{"formula": "(100)-oriented α-NbO₂ surface", "xc": "r2SCAN meta-GGA", "work function φ [eV]": 3.89}
{"formula": "(331)-oriented cubic NiRhBe₂ surface", "sg": "No. 225", "case": "ISPIN = 1", "xc": "r2SCAN meta-GGA", "work function φ [eV]": 4.77}
{"formula": "Ta2Ge", "sg": "I4/mmm", "case": "(105) surface", "xc": "r2SCAN meta-GGA", "work function φ [eV]": 4.35}
{"formula": "Cu3GaSe4", "sg": "I-42m", "case": "(102) surface", "xc": "r2SCAN meta-GGA", "work function φ [eV]": 5.61}
{"formula": "(10-11)-oriented hexagonal CrAs surface", "sg": "No. 194", "xc": "r2SCAN meta-GGA", "work function φ [eV]": 4.32}
{"formula": "CeNiGe", "sg": "P63/mmc", "case": "(10-13) surface", "xc": "r2SCAN meta-GGA", "work function φ [eV]": 2.81}
{"formula": "(11-20)-oriented Laves phase Mg₂Cu₃Si surface", "xc": "r2SCAN meta-GGA", "work function φ [eV]": 4.24}
{"formula": "(11-20)-oriented hexagonal Zr₅GaSn₃ surface", "sg": "No. 193", "xc": "r2SCAN meta-GGA", "work function φ [eV]": 4.03}
{"formula": "(11-20)-oriented hexagonal PdTl surface", "sg": "No. 194", "xc": "r2SCAN meta-GGA", "work function φ [eV]": 3.79}
{"formula": "ZrTiZn2", "sg": "P4/mmm", "case": "(103) surface", "xc": "r2SCAN meta-GGA", "work function φ [eV]": 4.11}
{"formula": "(010)-oriented orthorhombic Zr₃ZnN surface", "sg": "No. 63", "xc": "r2SCAN meta-GGA", "work function φ [eV]": 3.91}
{"formula": "(105)-oriented tetragonal SrIr₂Ge₂ surface", "sg": "No. 139", "xc": "r2SCAN meta-GGA", "work function φ [eV]": 3.34}
{"formula": "(10-11)-oriented trigonal YHf₂N₃ surface", "sg": "No. 164", "xc": "r2SCAN meta-GGA", "work function φ [eV]": 2.54}
{"formula": "(112)-oriented tetragonal Fe₆AlGe surface", "sg": "No. 123", "xc": "r2SCAN meta-GGA", "work function φ [eV]": 4.69}
{"formula": "Pt2Te", "sg": "P63/mmc", "case": "(10-11) surface", "xc": "r2SCAN meta-GGA", "work function φ [eV]": 4.81}
{"formula": "(20-21)-oriented hexagonal BaPd₃In₂ surface", "sg": "No. 191", "xc": "r2SCAN meta-GGA", "work function φ [eV]": 3.39}
{"formula": "(11-21)-oriented trigonal Ti₆CO₂ surface", "sg": "No. 162", "xc": "GGA-PBEsol", "work function φ [eV]": 3.73}
{"formula": "(110)-oriented tetragonal Sc₂Ir₅GeB₂ surface", "sg": "No. 127", "xc": "r2SCAN meta-GGA", "work function φ [eV]": 4.48}
{"formula": "(11-20)-oriented rhombohedral PrMg₂Ni₇Al₂ surface", "sg": "No. 166", "case": "ISPIN = 1", "xc": "r2SCAN meta-GGA", "work function φ [eV]": 3.84}
{"formula": "Ca2MgCu2", "sg": "C2/c", "case": "(11-1) surface", "xc": "r2SCAN meta-GGA", "work function φ [eV]": 2.99}
{"formula": "(102)-oriented monoclinic Zr₂Ta₃Ge₄ surface", "sg": "No. 14", "xc": "r2SCAN meta-GGA", "work function φ [eV]": 4.30}
{"formula": "Nb4ZnSi", "sg": "P4/mcc", "case": "(100) surface", "xc": "r2SCAN meta-GGA", "work function φ [eV]": 4.05}
{"formula": "(105)-oriented tetragonal Sc₄TiCo₅ surface", "sg": "No. 123", "xc": "r2SCAN meta-GGA", "work function φ [eV]": 4.07}
{"formula": "(01-12)-oriented rhombohedral CoCu surface", "sg": "No. 166", "xc": "r2SCAN meta-GGA", "work function φ [eV]": 4.84}